DFT results

[r²SCAN+rVV10] Fr2CdSnPo4 in I-42m, #121: density = 7.37 g/cm³, energy above competing phases = 5 meV/atom
[r²SCAN+U] CoSbO4 in P-421m, #113: density = 6.27 g/cm³, energy above competing phases = 32 meV/atom
[DFT-r2SCAN] PbS (lead sulfide) in R3m, #160: density = 3.43 g/cm³, energy above competing phases = 151 meV/atom, cohesive energy = 3.40 eV/atom; vs experimental value: PbS (Fm-3m): cohesive energy 570 kJ/mol, or 2.95 eV per atom (heats of formation); PbS (galena, Fm-3m): density 7.6 g/cm³
[DFT-r2SCAN] B4CO4 in Cc, #9: density = 3.27 g/cm³, energy above competing phases = 64 meV/atom, cohesive energy = 6.71 eV/atom
[DFT-PBE] Lu-Pt compound LuPt3 in P63/mmc, #194: density = 18.44 g/cm³, energy above competing phases = 29 meV/atom, cohesive energy = 6.19 eV/atom, states at Fermi level = 0.85 per eV per atom
[DFT-r2SCAN] Fe2CoAs3 (iron cobalt arsenide) in Cmc21, #36: density = 7.71 g/cm³, energy above competing phases = 95 meV/atom, cohesive energy = 3.88 eV/atom, states at Fermi level = 0.58 per eV per atom
[r²SCAN+rVV10] FeGa2O4 (iron gallium oxide) in I41/amd, #141: density = 5.90 g/cm³, energy above competing phases = 49 meV/atom, cohesive energy = 5.10 eV/atom
[DFT-r2SCAN] Na2SrCdSb2 (sodium strontium cadmium antimonide) in Pmc21, #26: density = 4.58 g/cm³, energy above competing phases = -36 meV/atom, cohesive energy = 2.46 eV/atom
[r²SCAN+U] PbFe2O4 in R3: density = 5.23 g/cm³, energy above competing phases = 84 meV/atom
[r²SCAN+rVV10] ThTeSe2 in P21/m, #11: density = 6.98 g/cm³, energy above competing phases = 51 meV/atom, cohesive energy = 5.04 eV/atom
[DFT-r2SCAN] Mg4(CN2)N2 in R-3m, #166: density = 2.69 g/cm³, energy above competing phases = 89 meV/atom, cohesive energy = 4.49 eV/atom
[DFT-r2SCAN] Li5Mn3N4 (lithium manganese nitride) in P-42m, #111: density = 3.68 g/cm³, energy above competing phases = 60 meV/atom, cohesive energy = 3.62 eV/atom, states at Fermi level = 0.20 per eV per atom